First-principles data

Experiment gives bulk CrSi2 (C40, P6222) a band gap of 0.35 eV (single crystal). When an orthorhombic CrSi$_2$(001) slab [Fddd] (thickness t = 10.5 Å) is calculated with hybrid DFT (HSE06) (remark: doubtful), the calculated electronic band gap is 0.00 eV.
We ran DFT (r2SCAN) on a monoclinic Cu$_2$SiSe$_3$(010) slab [Cc] (thickness t = 5.8 Å) and found that its calculated electronic band gap is 0.00 eV.
When monoclinic YGaCO [C2/m] is calculated with HSE12, the calculated electronic band gap is 1.82 eV.
When a tetragonal Hf$_2$Pt$_2$GaBi(110) slab [I$\bar{4}$2d] (thickness t = 6.7 Å) is calculated with hybrid DFT (HSE06), the calculated electronic band gap is 0.00 eV.
When monoclinic Ba$_2$SiSeS$_4$ [Cm] is calculated with r2SCAN50, the calculated electronic band gap is 4.50 eV.
We ran hybrid DFT (HSE06) on a hexagonal Mg$_6$AuBi$_2$(10$\bar{1}$0) slab [P$\bar{6}$2m] (thickness t = 19.8 Å) and found that its calculated electronic band gap is 0.00 eV.
We ran PBE0@PBE on Cd2HgS3 [P3m1] and found that its calculated electronic band gap is 1.97 eV.
We ran hybrid DFT (HSE06) on the (010) surface of Mg6S5Se [C2/m] (11.1 Å film) and found that its calculated electronic band gap is 2.68 eV.
We ran PBEsol+DMFT on monoclinic Fe$_3$Co$_2$Pt$_4$ [C2/m] and found that its calculated electronic band gap is 0.00 eV.
When the (10-11) surface of LaYO3 [P6/mmm] (12.1 Å film) is calculated with hybrid DFT (HSE06), the calculated electronic band gap is 3.54 eV.
We ran HSE12s on CsSmS2 [R-3m] and found that its calculated electronic band gap is 0.00 eV.
We ran HSEsol on BaPbTa15O32 [R3] and found that its calculated electronic band gap is 0.00 eV.
When orthorhombic Ti$_2$ZnAl$_3$ [Cmmm] is calculated with hybrid DFT (HSE06), the calculated electronic band gap is 0.00 eV.
We ran rVV10 on PbBi2Po4 [R-3m] and found that its calculated electronic band gap is 0.00 eV.
We ran hybrid DFT (HSE06) on Ga3Al2P4As [Cm] and found that its calculated electronic band gap is 1.89 eV.
When monoclinic LiScI$_4$ [C2/m] is calculated with sX-LDA, the calculated electronic band gap is 2.31 eV.
When cubic MnCoPtGa [F$\bar{4}$3m] is calculated with rev-vdW-DF2, the calculated electronic band gap is 0.00 eV.
We ran hybrid DFT (HSE06) on a hexagonal Hf$_2$Se(0001) slab [P6$_3$/mmc] (thickness t = 12.2 Å) and found that its calculated electronic band gap is 0.00 eV.
We ran HISS on triclinic FeCoPt$_6$Cu$_8$ [P$\bar{1}$] and found that its calculated electronic band gap is 0.00 eV.
When tetragonal Nb$_4$VGa$_3$ [I4/mcm] is calculated with hybrid DFT (HSE06), the calculated electronic band gap is 0.00 eV.
When an orthorhombic NaLi$_2$AsO$_4$(110) slab [Pmn2$_1$] (thickness t = 8.4 Å) is calculated with HISS, the calculated electronic band gap is 6.58 eV.
When a hexagonal ZrTiB$_4$(11$\bar{2}$0) slab [P6/mmm] (thickness t = 6.2 Å) is calculated with HSE12s, the calculated electronic band gap is 0.00 eV.
When a monoclinic Mg$_2$Zn$_3$S$_4$Se(010) slab [Cm] (thickness t = 3.9 Å) is calculated with DFT (r2SCAN), the calculated electronic band gap is 3.59 eV.
We ran DFT (r2SCAN) on a monoclinic Al$_5$P$_2$As$_2$Sb(010) slab [Cm] (thickness t = 4.0 Å) and found that its calculated electronic band gap is 2.27 eV.